Computed values

[PBEsol + Kubo-Greenwood] Al3Sc (Pm-3m, #221), randomly distributed B interstitials, concentration of 5.8 per 100 host sites, no thermal vibrations, isotropic average (remark: not checked against measurements): residual resistivity = 48.5 μΩ cm, residual resistivity per defect concentration = 8.4 μΩ cm per % of sites
[r2SCAN + Kubo-Greenwood on PBEsol geometries] Nb (Im-3m, #229), randomly distributed C interstitials, concentration of 6.0 per 100 host sites, no thermal vibrations, isotropic average (remark: not checked against measurements): residual resistivity = 29.6 μΩ cm, residual resistivity per defect concentration = 4.9 μΩ cm per % of sites